Within LAK on r²SCAN geometries, Sc-substituted GaN (P63mc, Ga-site dopant fraction 6.25%, dopant concentration 2.7×10²¹ cm⁻³) (periodic array of neutral dopants, at the undoped r2SCAN lattice, no spin-orbit coupling) (remark: not checked against measurements) is found to have a shift of the valence band edge on doping (aligned at the host's cores) of -0.095 eV, a spectral weight kept by the valence band edge of 91 %, a share of the valence band edge on Sc of 1.0 %, a shift of the conduction band edge on doping (aligned at the host's cores) of 0.107 eV, a spectral weight kept by the conduction band edge of 96 % and a share of the conduction band edge on Sc of 0.8 %.
Within r²SCAN ΔSCF on r²SCAN+rVV10 geometries, an O atom (in C9H21O3Ti; bonded to C and Ti, and to Zr of the surface) of the adsorbed product of the step O-H* + Ti(OiPr)4 → O-Ti(OiPr)3* + iPrOH on ZrO2(001) (monoclinic, hydroxylated, bridging OH at 7.5 nm⁻²) (coverage 0.93 per nm²) (remark: its lab check passed, but had no case like this; the product may have lower forms) is found to have a core-level O 1s binding energy (from the vacuum level of the adsorbate-free surface, calibrated to one measured line) of 536.15 eV, a core-level O 1s binding-energy shift (relative to the substrate's own line) of 1.13 eV, an initial-state part of the O 1s shift (relative to the substrate's own line) of 0.59 eV and a final-state (screening) part of the O 1s shift (relative to the substrate's own line) of 0.54 eV.